Computed values

Al2TaNbO8 in Cm, +3.6% biaxial strain in the (001) plane; r2SCAN+D3(BJ)-ATM; effective mass of electrons 1.80 m0
CdPTe₃ in C2/m, monoclinic; PBEsol+D3(BJ) (remark: doubtful: the gap is so narrow that the bands may be inverted); effective mass of electrons 0.33 m0
BaSrHfTiO6 in Pmm2; DFT (LDA); effective mass of electrons 0.60 m0
Al₃B₄N₇ in Cm, monoclinic, at 8 GPa; r2SCAN+rVV10; effective mass of electrons 0.55 m0
β-trisilicon tetranitride, -3% uniaxial deformation along [11̄00]; GFN1-xTB (tight binding); effective mass of electrons 1.42 m0 [experimental value: Si3N4 (amorphous): electron mass 0.5 m_e (film, approximate value)]
GeSb₂S₄ in R3m, rhombohedral; r2SCAN+rVV10 (remark: doubtful: the gap is so narrow that the bands may be inverted); effective mass of electrons 0.28 m0
tungsten molybdenum oxide (W₃MoO₁₂) in Pmm2, orthorhombic, ε_biax = +0.75% in the (100) plane; DFT-PBEsol (remark: doubtful); effective mass of electrons 0.23 m0
Ga3AlAs3Sb in Pmm2; DFT (LDA) (remark: doubtful); effective mass of electrons 0.04 m0
LiCSe₂ in P2₁/c, monoclinic; LAK; effective mass of electrons 0.75 m0
strontium titanium tin sulfide (Sr₂TiSnS₆) in P3̄m1, trigonal; mBJ; effective mass of electrons 0.70 m0
antifluorite dipotassium telluride; DFT (LDA); effective mass of electrons 0.28 m0
barium strontium zirconium oxide (Ba₃SrZr₂O₈) in Amm2, orthorhombic, +3% [001] uniaxial strain, lateral dimensions fixed; DFT-r2SCAN (remark: doubtful); effective mass of electrons 0.56 m0
CdI2-type vanadous chloride; DFT-r2SCAN (remark: not the ground state); effective mass of electrons 1.10 m0
lanthanum scandium oxide in I4/mcm, tetragonal; DFT-PBE; effective mass of electrons 0.90 m0
Li8SiGeO8 in Amm2, -0.8% uniaxial strain along [010]; DFT-PBEsol; effective mass of electrons 0.64 m0
2H-WSSe, ε_biax = +2% in the (0001) plane; DFT (LDA); effective mass of electrons 0.53 m0